Calculated properties

Calculations on AgCrSeTe (#160) (under biaxial strain of +3% in the (0001) plane) with SevenNet-0 (machine-learned potential) yield an E_strained − E_unstrained of 9.680 meV atom⁻¹ and a direction-averaged in-plane stress σip (positive for tension) of 2.085 GPa.
Calculations on Fe4Ni (Fmmm) (-0.5% biaxial strain in the (001) plane) with PET-OMat-S (machine-learned potential) yield an E_strained − E_unstrained of 0.525 meV atom⁻¹ and a direction-averaged in-plane stress σip (positive for tension) of -1.477 GPa.
Calculations on Ge₉Si (#160) (under biaxial strain of -2.4% in the (0001) plane) with LDA yield an E_strained − E_unstrained of 15.46 meV atom⁻¹ and a direction-averaged in-plane stress σip (positive for tension) of -5.000 GPa.
Calculations on Zn₄Se₃Te (#8) (+1% uniaxial deformation along [010]) with LDA yield an E_strained − E_unstrained of 0.582 meV atom⁻¹ and a uniaxial stress (+ tensile, − compressive) of 0.805 GPa.
With SevenNet-l3i5+D3(BJ) (machine-learned potential), we obtain for half-Heusler ScPdSb (+2.25% (110) biaxial strain, out-of-plane dimension fixed) an E_strained − E_unstrained of 14.80 meV atom⁻¹ and a direction-averaged in-plane stress σip (positive for tension) of 4.712 GPa.
With SevenNet-l3i5 (machine-learned potential), we obtain for K₂SbNbO₆ (#6) (shear strain of +4.5% between the [100] and [010] directions) an E_strained − E_unstrained of 7.227 meV atom⁻¹ and a σ_shear of 3.887 GPa.
Calculations on RbLuSe₂ (#166) (shear strain of +2.25% between the [112̄0] and [11̄00] directions) with PBE yield an E_strained − E_unstrained of 1.272 meV atom⁻¹ and a σ_shear of 0.604 GPa.
Calculations on CoNi₃Si₈ (#65) (-0.8% uniaxial deformation along [010]) with GFN1-xTB (tight binding) yield an E_strained − E_unstrained of 0.132 meV atom⁻¹ and a uniaxial stress (+ tensile, − compressive) of -0.174 GPa.
Calculations on InGaAlP3 (P3m1) (+1.5% biaxial strain in the (11-20) plane) with PET-OMAD-S (machine-learned potential) yield an E_strained − E_unstrained of 4.445 meV atom⁻¹ and a direction-averaged in-plane stress σip (positive for tension) of 2.160 GPa.
With LDA, we obtain for GaAlAsSb (#25) (-3% (001) biaxial strain, out-of-plane dimension fixed) an E_strained − E_unstrained of 21.84 meV atom⁻¹ and a direction-averaged in-plane stress σip (positive for tension) of -4.984 GPa.
Calculations on La₂O₂Te (#139) (under biaxial strain of -1% in the (001) plane) with PBE yield an E_strained − E_unstrained of 2.368 meV atom⁻¹ and a direction-averaged in-plane stress σip (positive for tension) of -1.607 GPa.
With Tersoff (force field), we obtain for SiO2 (I-4) (+1.5% biaxial strain in the (110) plane) an E_strained − E_unstrained of 2.109 meV atom⁻¹ and a direction-averaged in-plane stress σip (positive for tension) of 1.372 GPa.
With PBE, we obtain for Cd6HgTe7 (R3m) (+3% uniaxial strain along [0001], other dimensions held) an E_strained − E_unstrained of 5.887 meV atom⁻¹ and a uniaxial stress (+ tensile, − compressive) of 1.712 GPa.
With PBE+D3(BJ), we obtain for BiSbSe₃ (#62) (-3% uniaxial deformation along [010]) an E_strained − E_unstrained of 5.106 meV atom⁻¹ and a uniaxial stress (+ tensile, − compressive) of -2.049 GPa.
Calculations on KBiHf2O6 (Amm2) (+4.5% biaxial strain in the (001) plane, other dimensions held) with PBE (remark: doubtful) yield an E_strained − E_unstrained of 57.29 meV atom⁻¹.
Calculations on ZrTaC₂ (#166) (shear strain of +3% between the [11̄00] and [0001] directions) with CHGNet 0.3.0 (machine-learned potential) yield an E_strained − E_unstrained of 2.621 meV atom⁻¹ and a σ_shear of 2.389 GPa.
Calculations on HgZnS2 (P63mc) (+2.4% uniaxial strain along [11-20], other dimensions held) with Stillinger-Weber (force field) yield an E_strained − E_unstrained of 5.074 meV atom⁻¹ and a uniaxial stress (+ tensile, − compressive) of 3.017 GPa.
Calculations on rhombohedral Ba₂BiTaO₆ (under biaxial strain of +2% in the (0001) plane) with PBE yield an E_strained − E_unstrained of 8.306 meV atom⁻¹ and a direction-averaged in-plane stress σip (positive for tension) of 4.228 GPa.
Calculations on gamma-Ca2SiO4 (Pnma) (+2.4% biaxial strain in the (010) plane, other dimensions held) with PBEsol yield an E_strained − E_unstrained of 9.645 meV atom⁻¹ and a direction-averaged in-plane stress σip (positive for tension) of 4.839 GPa.
With PBE, we obtain for ScInN₂ (#187) (+3.6% uniaxial deformation along [0001]) an E_strained − E_unstrained of 8.072 meV atom⁻¹ and a uniaxial stress (+ tensile, − compressive) of 4.904 GPa.
With SCAN, we obtain for SnSiO₄ (#65) (under biaxial strain of -3% in the (001) plane) an E_strained − E_unstrained of 28.34 meV atom⁻¹ and a direction-averaged in-plane stress σip (positive for tension) of -15.63 GPa.
Calculations on MnFe₃ (#12) (under biaxial strain of +1% in the (001) plane) with PET-OMat-S (machine-learned potential) yield an E_strained − E_unstrained of 1.019 meV atom⁻¹ and a direction-averaged in-plane stress σip (positive for tension) of 1.467 GPa.
Calculations on K₂ClBr (#166) (+3% uniaxial deformation along [112̄0]) with PBE yield an E_strained − E_unstrained of 1.286 meV atom⁻¹ and a uniaxial stress (+ tensile, − compressive) of 0.527 GPa.
Calculations on BaSrHf₂O₆ (#123) (-2% uniaxial deformation along [001]) with PBEsol yield an E_strained − E_unstrained of 6.373 meV atom⁻¹ and a uniaxial stress (+ tensile, − compressive) of -7.246 GPa.
Calculations on AlBN2 (R3m) (+0.5% uniaxial strain along [0001]) with PET-MAD-S 1.6+D3(BJ) (machine-learned potential) yield an E_strained − E_unstrained of 0.436 meV atom⁻¹ and a uniaxial stress (+ tensile, − compressive) of 3.454 GPa.
With PBE, we obtain for Mg₂AsI (#156) (-2.25% (101̄0) biaxial strain, out-of-plane dimension fixed) an E_strained − E_unstrained of 9.059 meV atom⁻¹ and a direction-averaged in-plane stress σip (positive for tension) of -2.471 GPa.
With GFN1-xTB (tight binding), we obtain for W₂Mo₂S₃Se₅ (#156) (under biaxial strain of +1.6% in the (0001) plane) an E_strained − E_unstrained of 5.382 meV atom⁻¹ and a direction-averaged in-plane stress σip (positive for tension) of 2.855 GPa.
With MACE-MPA-0 (machine-learned potential), we obtain for a sheet of TaMoS4 (+4.5% biaxial strain in its plane) an E_strained − E_unstrained of 50.61 meV atom⁻¹ and an avg. in-plane σ2D (tension > 0) of 5.403 N/m.
Calculations on GeSi₃ (#42) (under biaxial strain of -1% in the (100) plane) with Tersoff (force field) yield an E_strained − E_unstrained of 2.315 meV atom⁻¹ and a direction-averaged in-plane stress σip (positive for tension) of -1.718 GPa.
Calculations on wurtzite AlAs (under biaxial strain of +2.4% in the (101̄0) plane) with GFN1-xTB (tight binding) yield an E_strained − E_unstrained of 9.011 meV atom⁻¹ and a direction-averaged in-plane stress σip (positive for tension) of 2.716 GPa.
With rSCAN, we obtain for GaBP2 (R3m) (+0.5% uniaxial strain along [0001]) an E_strained − E_unstrained of 0.326 meV atom⁻¹ and a uniaxial stress (+ tensile, − compressive) of 1.343 GPa.
Calculations on GeSi₃O₈ (#65) (under biaxial strain of +3% in the (001) plane) with rigid-ion Morse (force field) yield an E_strained − E_unstrained of 18.04 meV atom⁻¹ and a direction-averaged in-plane stress σip (positive for tension) of 10.25 GPa.